Simulation summary

* TMS-functionalized α-cristobalite SiO₂(101) with 2.4 O-TMS and 2.4 OH per nm², W atom (in a molecule with no bond to the surface; bonded to 4 N) of intact adsorbed W(NtBu)2(NMe2)2, surface coverage 0.61 nm⁻²: r2SCAN+rVV10 (remark: one of several forms of this termination) shortest W-N bond distance 1.77 Å, length of the longest tungsten–nitrogen bond 1.97 Å, height h above the top non-H atom of the adsorbate-free slab 1.8 Å